First-principles data

amorphous Ga-Zn-O with Ga:Zn = 2:1, Ga atom (bonded to 5 O; to 4 O without the defect; 3.77 Å from the defect) at an O vacancy (charge 0; the missing O was bonded to 2 Ga and 1 Zn; nearest metals Ga at 1.5 Å, Ga at 1.6 Å, Zn at 2.4 Å, Zn at 3.1 Å and Ga at 3.2 Å) by DFT-r2SCAN (remark: such values missed their lab check; a learned potential made the glass) → quadrupole coupling C_Q of ⁷¹Ga 17.7 MHz, field-gradient asymmetry η 0.69
amorphous In-Ga-O with In:Ga = 1:5, Ga atom (bonded to 4 O at 1.84 to 1.90 Å) (the lower in coupling of 2 such), defect-free, melt-quenched sample 5 by r2SCAN with semicore states (remark: such values missed their lab check; a learned potential made the glass) → quadrupole coupling C_Q of ⁷¹Ga -18.4 MHz